Computed values

According to transition-state theory on r²SCAN+rVV10 (no better than guessing on published processes), the initial uptake of MoCl5 after the inhibitor 3-hexyne (100 Pa; a layer with a one-molecule gap in each cell wherever it stays) on clean TiN(100) versus amorphous SiO2 with a surface OH density of 4.1 per nm² (10 Pa precursor partial pressure) (remark: this method missed its lab check on sticking probabilities; first steps on ideal surfaces, not a film's selectivity; one patch of a glass that a learned potential made; the slab has a lower form; this approach missed its lab check on selectivity; uptake on SiO2 may be too low; uptake on TiN(100) is rough) has a decimal log of the ratio of uptake rates on TiN(100) and on SiO2 at 250 °C of 1.0, a decimal log of the ratio of uptake rates on TiN(100) and on SiO2 at 400 °C of 1.8 and a decimal log of the ratio of uptake rates on TiN(100) and on SiO2 at 550 °C of 2.2.